Within r2SCAN ΔSCF on r2SCAN+rVV10 geometries, a Cl atom (in Cl3Hf; bonded to Hf; Cl-Hf 2.30 Å) of the adsorbed product of the step HfCl4 → HfCl3* + Cl* on p(2×2) asymmetric-dimer reconstruction of clean Ge(100) (areal coverage of 0.78 per square nanometer) (remark: not checked against measurements; the product may have lower forms; less sure, as electrons probably drifted into a level that the hole pulls down) is found to have a core-level Cl 2p3/2 binding-energy shift (relative to Cl bonded to Hf in gaseous HfCl4) of -1.81 eV and a final-state (screening) part of the Cl 2p3/2 shift (relative to Cl bonded to Hf in gaseous HfCl4) of -1.94 eV. Within r2SCAN ΔSCF on r2SCAN+rVV10 geometries, a Cl atom (bonded to Al of the surface) of the adsorbed product of the step HfCl4 → HfCl3* + Cl* on bare alpha-Al2O3 (0001) (areal coverage of 0.73 per square nanometer) (remark: not checked against measurements; the product may have lower forms) is found to have a core-level Cl 2p3/2 binding-energy shift (relative to Cl bonded to Hf in gaseous HfCl4) of -3.46 eV, an initial-state part of the Cl 2p3/2 shift (relative to Cl bonded to Hf in gaseous HfCl4) of -3.06 eV and a final-state (screening) part of the Cl 2p3/2 shift (relative to Cl bonded to Hf in gaseous HfCl4) of -0.40 eV.